We ran r²SCAN on HSE06 geometries on a pair made of a zirconium-on-aluminum substitution and a sulfur-on-nitrogen substitution (Zr_Al–S_N) in wurtzite aluminum nitride (charge 0, spin 1, about C3v symmetry, nucleus: Al with 4 N at 1.87 to 1.96 Å, 2.76 Å from the atom with the most spin, mean of 3 alike) and found that its ²⁷Al quadrupolar coupling constant is -3.91 MHz and its site spin magnetisation (Voronoi-cell integration) is 0.046 electrons.

When a nickel-on-aluminum substitution (Ni_Al) in α-alumina (charge 0, spin 1/2, about C1 symmetry, nucleus: Al with 6 O at 1.84 to 1.98 Å, 3.49 Å from the atom with the most spin) is calculated with r²SCAN on HSE06 geometries, the ²⁷Al quadrupolar coupling constant is 2.27 MHz and the site spin magnetisation (Voronoi-cell integration) is 0.002 electrons.